First-principles data

[LDA (VWN)] (0001) Rh2Ni3 surface (R-3m), d_slab = 10.3 Å (remark: doubtful: it includes the strain energy of another functional's geometry): γ_surf = 2.65 J m-2
[DFT-PBEsol] Hf3Ge2 (P4/mbm), rhenium substituting for germanium (Re_Ge), substituted fraction x = 1/12: density of states N(E) averaged over approximately E_F ± 0.4 eV = 0.661 states/eV per atom
[r²SCAN-L] Fr2BiF6 (P-3m1) (remark: doubtful: the average over energy may be far from the value at the Fermi level itself, and can even change the other way): density of states N(E) averaged over approximately E_F ± 0.2 eV = 0.584 states/eV per atom
[HSE06+D3(BJ)] HfZr3Sn2S4Se8 (Cm) (remark: doubtful: it includes the strain energy of another functional's geometry): mixing energy relative to Hf2SnS2Se4 and Zr2SnS2Se4 in the P3m1 structure = 1.085 meV atom⁻¹
[DFT (r2SCAN)] TiVW4N6 (Pm), neutral vacant nitrogen site (Va_N) (site 1 of 6), 24-atom supercell, referenced to the pure elements: E_f = 1.48 eV
[DFT (r2SCAN)] RuNi2Pt2Pd (I-4m2) (remark: doubtful): Debye characteristic temperature from elastic data = 348.2 K
[hybrid DFT (HSE06)] (010) HfZrVN3 surface (Imm2), d_slab = 4.4 Å: magnetization M = 0.38 Bohr magnetons per atom
[DFT-PBEsol] Sr5Ga2Sb (Fmmm): density of states N(E) averaged over approximately E_F ± 0.4 eV = 0.839 states/eV per atom
[MACE-MPA-0 (machine-learned potential)] YCuSi (P63/mmc), (11-20) surface, 4.1 Å film: γ_surf = 1.48 J m-2
[PBEsol+SOC] UAu2 (P6/mmm), (10-10) surface, 4.1 Å film (remark: not the ground state): density of states N(E) averaged over approximately E_F ± 0.2 eV = 2.089 states/eV per atom
[hybrid DFT (HSE06)] NiCu2 (P-3m1), neutral antisite copper on the nickel sublattice (Cu_Ni), supercell of 27 atoms (remark: doubtful): total magnetization of the cell = 5.709 μ_B
[DFT (LDA)] (001) CdGeO3 perovskite surface (Pnma), d_slab = 10.5 Å: CBM depth below vacuum = 5.88 eV
[revPBE0] Sn3Ge11Si2 (P3m1) (remark: doubtful): theoretical maximum gap around the Fermi energy = 0.546 eV, theoretical energy gap between occupied and unoccupied states = 0.546 eV
[DFT (r2SCAN)] V3Cr (Immm), (010) surface, 8.3 Å film: average nearest-neighbor distance ⟨d_NN⟩ = 2.437 Å, slab thickness d between the centres of the outermost atoms = 6.141 Å, smallest interatomic separation = 2.380 Å
[DFT-PBEsol] Ta2Ga (I4/mmm): volume per atom = 16.7 Å^3/atom
[DFT (r2SCAN)] Ba4SeTe3 (Pmmm), P substituting for Te (site 2 of 2), 1 in 12 (remark: doubtful: the run may have ended in a false, metastable or unconverged electronic or spin state): unit cell dimension a = 4.890 Å, cell length b = 6.942 Å, c lattice constant = 9.829 Å, mean dopant–neighbour distance over the 6 closest atoms = 3.367 Å, change in cell volume per atom = -1.231 %
[DFT (r2SCAN)] TiMoNi2Al4 (Pmm2), neutral Al vacancy (next to 4 Al, 2 Mo, 6 Ni and 2 Ti), 32-atom cell, from the pure elements: E_f = 3.00 eV
[DFT (LDA)] (11-20) V4AlC2P surface (P-6m2), d_slab = 5.9 Å: work function = 4.45 eV
[MACE-MPA-0 (machine-learned potential)] In3GaAl4N2P6 (Cm): volume per atom = 20.2 Å^3/atom
[BEEF-vdW] Ba2Ir3AgSn4 (P-4m2), neutral iridium self-interstitial (Ir_i), supercell of 30 atoms: density of states N(E) averaged over approximately E_F ± 0.4 eV = 0.636 states/eV per atom
[OFR2] Ti3NbMn4 (Pmmm), Ta substituting for Ti (14-fold site), 1 in 12: density of states N(E) averaged over approximately E_F ± 0.4 eV = 1.016 states/eV per atom
[DFT-PBEsol] ZrNH (F-43m): volume per atom = 10.3 Å^3/atom
[DFT-PBEsol] (110) V2WFe surface (Fm-3m), d_slab = 10.4 Å: magnetization M = 0.12 Bohr magnetons per atom
[r²SCAN+D3(BJ)] Zr5Si3N (P63/mcm), Mo substituting for Zr (8-fold site), 1 in 20: density of states N(E) averaged over approximately E_F ± 0.4 eV = 0.363 states/eV per atom
[DFT (r2SCAN)] Na3Ca3AlSb4 (P63mc), bismuth substituting for calcium (Bi_Ca), substituted fraction x = 1/12: unit cell dimension a = 10.09 Å, c lattice constant = 7.620 Å, change in cell volume per atom = 0.906 %
[DFT-PBEsol] (110) PtGe2 surface (Pnnm), d_slab = 12.7 Å: density of states N(E) averaged over approximately E_F ± 0.4 eV = 0.346 states/eV per atom
[PET-OMAD-S (machine-learned potential)] TaVGe (Pnma): formation enthalpy = -0.47 eV/atom
[optB88-vdW] TiAu4Zn3 (P4/mmm), cadmium substituting for gold (Cd_Au), substituted fraction x = 1/16: density of states N(E) averaged over approximately E_F ± 0.4 eV = 0.517 states/eV per atom
[PET-OMat-S (machine-learned potential)] cubic PuAl3, neutral antisite plutonium on the aluminum sublattice (Pu_Al), 32-atom cell, Pu-rich growth conditions (remark: not the ground state): E_f = 0.05 eV
[DFT-PBEsol] RbAgCl3 (C2/c): VRH shear modulus G = 5.69 GPa, Young's modulus E in the Hill approximation = 14.89 GPa, polycrystalline Poisson's ratio ν (Hill average) = 0.309, longitudinal wave velocity of the polycrystalline aggregate = 2.490 km/s, transverse acoustic velocity v_T in polycrystalline form = 1.309 km/s, Debye characteristic temperature from elastic data = 140.3 K
[hybrid DFT (HSE06)] (110) Y2PdGa surface (Fm-3m), d_slab = 12.4 Å: work function = 3.46 eV
[r²SCAN+SOC] Sc2AsTe (R-3m), chlorine substituting for tellurium (Cl_Te), substituted fraction x = 1/7: density of states N(E) averaged over approximately E_F ± 0.4 eV = 0.473 states/eV per atom